First-principles data

r2SCAN with the gap of HSE06, with independent particles predicts that Mg3UN4 in Cmmm, No. 65 (gap: HSE06, wavelength: 286, period: 78, width: 24, height: 118) has a film's refractive index n at 286 nm of 2.82 and a film's extinction coefficient k at 286 nm of 0.75.